Computed values

substitutional Sn at the Si site 5.4 Å below the Sc-terminated ScSi(010) surface, cell axes ordered c < a < b | rev-vdW-DF2 (remark: this method missed its lab check on pure metals; run without spin, though it may be magnetic) | substitutional energy of Sn at the Si site (reference states: crystalline α-Sn and Si) 0.98 eV
cubic ZnSe, Pt$_\text{Zn}$ | r2SCAN with HSE06 band edges (remark: a charge may not be stable) | minimum stable charge state -2 e
Ti on the Mo site at the tetragonal MoSi$_2$(110)/Si-terminated 3C-SiC(111) coincidence interface, solute coverage 1 atom per 0.71 nm², 4:9 coincidence cell, 0.1° rotation, SiC strained -2% and -2.3% | DFT-r2SCAN (remark: not checked against measurements; an idealized interface, with no sites tried inside the SiC; includes a transfer of charge that parted faces wouldn't have) | impurity segregation energy to the cleaved SiC face from substitutional solution in bulk MoSi$_2$ (negative favours segregation) 1.01 eV
amorphous oxide with a metal composition of In:Ga:Zn = 2:1:3, In atom (bonded to 5 O and 1 H; to 6 O without the defect; 1.82 Å from the defect) at interstitial H (charge -1; as H on metal; nearest metals Zn at 1.7 Å, In at 1.8 Å, Zn at 2.7 Å, Zn at 2.8 Å and Zn at 3.0 Å) | LAK on r2SCAN geometries (remark: such values missed their lab check, which had only other elements; a learned potential made the glass; usually not the lowest form at this charge; includes a lasting rearrangement of the glass; the sign means little, as η is near 1) | C_Q(¹¹⁵In) -218 MHz